Computed values

Task: estimate the r2SCAN ΔSCF on r2SCAN+rVV10 geometries result for a Br atom (in Br2Sn; bonded to Sn, and to 3 Cu of the surface; one of 2 alike) of reacted SnBr4 (split into Br2Sn (on Cu) and 2 × Br (on Cu)) on pristine Cu(111) (coverage 1.14 per nm²) (remark: its lab check passed, but had no case like this; other products may be lower).
Answer: Fermi-referenced Br 3d5/2 XPS binding energy calibrated to a single measured peak 68.91 eV

Task: estimate the HSE06 ΔSCF on r2SCAN+rVV10 geometries result for a Br atom (in Br3Hf; bonded to Hf; accepting an H bond from O; Br-Hf 2.61 Å) of the adsorbed product of the step O-H* + HfBr4 → O-HfBr3* + HBr on (0001)-oriented α-Al<sub>2</sub>O<sub>3</sub> with its surface hydroxylated to 15.3 bridging OH per nm² (coverage 0.73 per nm²) (remark: its lab check passed, but had no case like this; the product may have lower forms).
Answer: Br 3d5/2 XPS peak position on a binding-energy scale zeroed at the adsorbate-free surface's vacuum level and calibrated with one measured line 72.69 eV